Task: estimate the r²SCAN result for Pd2SbO6 (P42/mnm, No. 136).
Answer: average imaginary part of the interband relative permittivity (800–2500 nm) 13

Task: estimate the r2SCAN+U result for CuPtO4 (P21/c, No. 14).
Answer: magnitude of ms(Cu) with SOC 0.93 μ_B, magnitude of ms(Pt) with SOC 0.29 μ_B and net spin moment with SOC 2.85 μB per formula unit

Q: What does r²SCAN give for LuNiGe3 (Cmmm, No. 65)?
A: The volumetric mass density is 8.66 g/cm3.

Task: estimate the r²SCAN result for LiPd2Al4 (R-3m, No. 166).
Answer: orbital-resolved DOS at EF for Pd 4d (eV⁻¹ per Pd atom) 0.14 and orbital-resolved DOS at EF for Al 3p (eV⁻¹ per Al atom) 0.36

Q: What does r²SCAN give for Rh5Ir (P4/mmm, No. 123)?
A: The ε2^inter(0.5 eV) is 104, the ε2^inter(0.75 eV) is 65, the ε2^inter(1 eV) is 56, the ε2^inter(1.25 eV) is 52, the ε2^inter(1.5 eV) is 48 and the ε2^inter(2 eV) is 33.

Q: What does r2SCAN+rVV10 give for CsPbHgCl5 (C2/c, No. 15)?
A: The heat of formation is -1.41 eV atom⁻¹.

Task: estimate the HSE result for Sr3Mg2Sb4 (C2/m, No. 12).
Answer: calculated energy gap including spin-orbit interaction 0.00 eV

Task: estimate the r²SCAN result for CuAg9 (Cmmm).
Answer: unscreened free-electron (Drude) plasma energy 8.91 eV, minimum unscreened plasma energy over polarizations 8.83 eV, lowest plasmon energy ħω_pl 7.16 eV, localised surface plasmon Q factor (−ε1/ε2) for 633 nm light 14, αs (opaque sample) 9 % and daylight transmission at 10 nm thickness 60 %

Q: What does r2SCAN+U give for Mn5Si3O12 (I41/a, No. 88)?
A: The effective density of states in the valence band at 300 K is 3.8e+20 per cm³, the separation of the two highest valence bands in the VBM spin channel is 0.00 eV and the energy separation between the spin-up and spin-down valence-band maxima is 1.61 eV.

Task: estimate the r2SCAN+U+rVV10 shifted to the HSE06 gap result for RbKMnBr4 (P21/m).
Answer: static refractive index n(0) 1.70, electronic dielectric constant 2.88, 589 nm refractive index 1.73, long-wavelength birefringence 0.014, birefringence (λ = 589 nm) 0.014 and constringence 33

Q: What does r²SCAN give for MoNi6Zn (P4/mmm, No. 123)?
A: The g(EF) is 0.25 per eV per atom.

Task: estimate the r2SCAN shifted to the HSE06 gap result for BaSrPuN3 (C2/c).
Answer: calculated absorption onset energy minus bandgap 0.10 eV, optical absorption edge at 10 μm⁻¹ (direct transitions only) 1.53 eV, direct-transition absorption coefficient α(589 nm) 16 per μm and theoretical maximum power conversion efficiency of a 0.5 μm thick solar cell from direct absorption 29.4 %